Computed values

We ran r2SCAN+SOC on electrons in CoGeS [P21/c] (remark: The undoped crystal's own electrons and holes change the coefficient by 10 μV/K or more up to 10¹⁹ per cm³ at 300 K, up to 10²⁰ at 600 K and up to 10²¹ at 900 K, and the second set's often at heavier doping and lower temperature too. Those values, of which some even have their sign reversed, hang on the gap, and on giving electrons and holes the same relaxation time. r2SCAN usually makes a gap too narrow. HSE06 gives these bands a gap of 0.39 eV) and found that its maximum PF/τ at 300 K is 20 ×10¹⁰ W/(m K² s), its maximum PF/τ at 600 K is 45 ×10¹⁰ W/(m K² s) and its maximum PF/τ at 900 K is 49 ×10¹⁰ W/(m K² s). When p-type transport in La$_5$GaTe$_8$ [I$\bar{4}$] is calculated with HSE06+SOC, the maximum PF/τ at 300 K is 11 ×10¹⁰ W/(m K² s), the maximum PF/τ at 600 K is 20 ×10¹⁰ W/(m K² s) and the maximum PF/τ at 900 K is 23 ×10¹⁰ W/(m K² s). When electrons in SrMgSn [Pnma] is calculated with HSE06+SOC, the peak τ-scaled power factor σS²/τ at 300 K under the constraint abs(S) ≥ 100 μV K⁻¹ is 11 ×10¹⁰ W/(m K² s). We ran r2SCAN+SOC on p-type transport in half-Heusler ScRhTe (remark: The undoped crystal's own electrons and holes change the coefficient by 10 μV/K or more up to 10¹⁹ per cm³ at 900 K, and the second set's often at heavier doping and lower temperature too. Those values hang on the gap, and on giving electrons and holes the same relaxation time. r2SCAN usually makes a gap too narrow. HSE06 gives these bands a gap of 0.91 eV) and found that its peak τ-scaled power factor σS²/τ at 300 K under the constraint abs(S) ≥ 100 μV K⁻¹ is 5.8 ×10¹⁰ W/(m K² s) and its peak τ-scaled power factor σS²/τ at 600 K under the constraint abs(S) ≥ 100 μV K⁻¹ is 21 ×10¹⁰ W/(m K² s). We ran r2SCAN+SOC on p-type transport in Sc$_3$IrO$_6$ [R$\bar{3}$] (remark: The holes are so heavy that they may hop rather than move in bands, which the calculation assumes) and found that its maximum PF/τ at 300 K is 3.3 ×10¹⁰ W/(m K² s), its maximum PF/τ at 600 K is 2.2 ×10¹⁰ W/(m K² s) and its maximum PF/τ at 900 K is 1.6 ×10¹⁰ W/(m K² s). We ran HSE06+SOC on p-type transport in Cu$_3$NbTe$_3$Se [R3m] and found that its maximum PF/τ at 300 K is 4.8 ×10¹⁰ W/(m K² s), its maximum PF/τ at 600 K is 16 ×10¹⁰ W/(m K² s) and its maximum PF/τ at 900 K is 28 ×10¹⁰ W/(m K² s). When conduction electrons in rhombohedral SmOF is calculated with hybrid DFT (HSE06), the maximum PF/τ at 300 K is 18 ×10¹⁰ W/(m K² s), the maximum PF/τ at 600 K is 34 ×10¹⁰ W/(m K² s) and the maximum PF/τ at 900 K is 46 ×10¹⁰ W/(m K² s). We ran r2SCAN+SOC on holes in MgPTe3 [C2/m] (remark: The undoped crystal's own electrons and holes change the coefficient by 10 μV/K or more up to 10¹⁸ per cm³ at 900 K, and the second set's often at heavier doping and lower temperature too. Those values hang on the gap, and on giving electrons and holes the same relaxation time. r2SCAN usually makes a gap too narrow. HSE06 gives these bands a gap of 1.44 eV) and found that its maximum PF/τ at 300 K is 11 ×10¹⁰ W/(m K² s), its maximum PF/τ at 600 K is 24 ×10¹⁰ W/(m K² s) and its maximum PF/τ at 900 K is 30 ×10¹⁰ W/(m K² s). When conduction electrons in LaAgZnAs$_2$ [P3m1] is calculated with r2SCAN+SOC (remark: The undoped crystal's own electrons and holes change the coefficient by 10 μV/K or more up to 10¹⁸ per cm³ at 600 K and up to 10¹⁹ at 900 K, and the second set's often at heavier doping and lower temperature too. Those values hang on the gap, and on giving electrons and holes the same relaxation time. r2SCAN usually makes a gap too narrow. HSE06 gives these bands a gap of 0.71 eV), the maximum PF/τ at 300 K is 19 ×10¹⁰ W/(m K² s), the maximum PF/τ at 600 K is 61 ×10¹⁰ W/(m K² s) and the maximum PF/τ at 900 K is 95 ×10¹⁰ W/(m K² s). We ran r2SCAN+SOC on p-type transport in Y$_2$MgZrO$_6$ [P2$_1$/c] and found that its maximum PF/τ at 300 K is 11 ×10¹⁰ W/(m K² s), its maximum PF/τ at 600 K is 19 ×10¹⁰ W/(m K² s) and its maximum PF/τ at 900 K is 21 ×10¹⁰ W/(m K² s). We ran HSE06+SOC on p-type transport in Sr$_2$Nb$_2$O$_7$ [Cmc2$_1$] and found that its maximum PF/τ at 300 K is 12 ×10¹⁰ W/(m K² s), its maximum PF/τ at 600 K is 21 ×10¹⁰ W/(m K² s) and its maximum PF/τ at 900 K is 29 ×10¹⁰ W/(m K² s). We ran HSE06+SOC on conduction electrons in litharge (PbO) and found that its maximum PF/τ at 300 K is 4.8 ×10¹⁰ W/(m K² s), its maximum PF/τ at 600 K is 13 ×10¹⁰ W/(m K² s) and its maximum PF/τ at 900 K is 24 ×10¹⁰ W/(m K² s).